First-principles data

O₅PbTh₂ (C2/m) was studied in r2SCAN+rVV10, where its density equals 9.64 g/cm³, its energy above competing phases equals 87 meV/atom and its cohesive energy equals 7.17 eV/atom.
Au₃Cs₅Ni₂O₁₀ (P1) was studied in r2SCAN+U, where its density equals 5.17 g/cm³ and its energy above competing phases equals 42 meV/atom.
CaCl₆Mn (R3) was studied in r2SCAN+U, where its density equals 2.37 g/cm³ and its energy above competing phases equals 33 meV/atom.
Br₂I₃Si₂ (P1̄) was studied in r2SCAN+D4, where its density equals 3.65 g/cm³ and its energy above competing phases equals 189 meV/atom.
Cu₂O₃Sr (Cmmm) was studied in r2SCAN+rVV10, where its density equals 5.60 g/cm³, its energy above competing phases equals 8 meV/atom and its cohesive energy equals 4.71 eV/atom.
Ca₇La₂Os (R3̄m) was studied in r2SCAN, where its density equals 2.96 g/cm³ and its cohesive energy equals 3.06 eV/atom.
Within r2SCAN, Li2ScAlO4 (I-4m2) is found to have a density of 3.45 g/cm³, an energy above competing phases of 66 meV/atom and a cohesive energy of 5.81 eV/atom.
Within r2SCAN, La3FeN5 (I4/mcm) is found to have a density of 6.83 g/cm³, a cohesive energy of 5.59 eV/atom and a states at Fermi level of 0.016 per eV per atom.
Fe2C (Pnnm) was studied in PBE, where its density equals 7.26 g/cm³, its energy above competing phases equals 43 meV/atom, its cohesive energy equals 5.85 eV/atom and its states at Fermi level equals 0.81 per eV per atom. When Fe2C (phase not stated) is measured, the density is 7.185 g/cm³ (X-ray).
RaAl2Te4 (P4/nbm) was studied in r2SCAN+rVV10, where its density equals 5.14 g/cm³, its energy above competing phases equals -60 meV/atom and its cohesive energy equals 3.78 eV/atom.
Ca13Ni2Sn2 (Immm) was studied in r2SCAN, where its density equals 2.61 g/cm³, its energy above competing phases equals 77 meV/atom, its cohesive energy equals 2.74 eV/atom and its states at Fermi level equals 0.56 per eV per atom.
Within r2SCAN+U, MoP2O7 (P21) is found to have a density of 3.25 g/cm³ and an energy above competing phases of -13 meV/atom.
CeCoSi (P4/nmm) was studied in PBE, where its density equals 6.88 g/cm³, its energy above competing phases equals 6 meV/atom, its cohesive energy equals 5.31 eV/atom and its states at Fermi level equals 1.44 per eV per atom.
F₈HfSn (C2/c) was studied in r2SCAN+rVV10, where its density equals 5.84 g/cm³ and its cohesive energy equals 5.06 eV/atom.
CsH₃Mg (R3̄m) was studied in r2SCAN, where its density equals 3.21 g/cm³, its energy above competing phases equals -1 meV/atom and its cohesive energy equals 2.22 eV/atom.
Within r2SCAN, Co₂KSe₂ (I4/mmm) is found to have a density of 5.02 g/cm³, a cohesive energy of 3.68 eV/atom and a states at Fermi level of 0.43 per eV per atom.
Within r2SCAN, Sr2MnSbO6 (C2/m) is found to have a density of 5.95 g/cm³, an energy above competing phases of 6 meV/atom and a cohesive energy of 5.12 eV/atom.
Within PBE, PdSTa₃ (P4/nmm) is found to have a density of 12.80 g/cm³, an energy above competing phases of 50 meV/atom, a cohesive energy of 6.72 eV/atom and a states at Fermi level of 0.62 per eV per atom.
Hf2SnS5 (P3m1) was studied in PBE, where its density equals 4.62 g/cm³, its energy above competing phases equals 36 meV/atom and its cohesive energy equals 5.18 eV/atom.
Within r2SCAN+U, GdO₆ScW (P3̄1c) is found to have a density of 6.82 g/cm³.
Within PBE, BBeCuS₄Zn (I4̄) (nonmagnetic calculation) is found to have a density of 3.67 g/cm³ and a cohesive energy of 3.99 eV/atom.
Within r2SCAN, Bi₂PbRb₂Sr₄ (I4/mmm) is found to have a density of 4.54 g/cm³, an energy above competing phases of -13 meV/atom and a cohesive energy of 2.59 eV/atom.
Within r2SCAN, Rb5K2Pb8 (R-3m) is found to have a density of 5.43 g/cm³, an energy above competing phases of 42 meV/atom, a cohesive energy of 2.18 eV/atom and a states at Fermi level of 0.33 per eV per atom.
InPb₈Rb₅ (R3̄m) was studied in r2SCAN+rVV10, where its density equals 6.71 g/cm³, its energy above competing phases equals -12 meV/atom and its cohesive energy equals 2.55 eV/atom.